DFT results

* bond scission of adsorbed SiSiSi that gives Si₂* and Si* on molybdenum (321): r2SCAN+rVV10//rev-vdW-DF2 (remark: not checked against measurements; an adsorbate's atoms are at most weakly bonded to each other) ΔE of reaction with adsorbates at infinite separation -0.11 eV
* bare Ru(0001), reaction Ru(chd)(CO)3 → Ru(chd)(CO)2* + CO* (Ru(chd)(CO)3 = tricarbonyl(1,3-cyclohexadiene)ruthenium), 1.01 nm² cell, gas at 10 Pa: transition-state theory on optB88-vdW//r2SCAN+rVV10 (remark: r2SCAN+rVV10 missed its lab check on sticking probabilities) activation energy for reaction out of the adsorbed state from the Arrhenius equation at 250 °C 0.06 eV, lg(k/s⁻¹) for the reaction starting from the adsorbed state, 250 °C 12.4, log10 of the reverse rate constant in s⁻¹ at 250 °C 4.4, log10 of the reactive uptake coefficient at 250 °C 0.0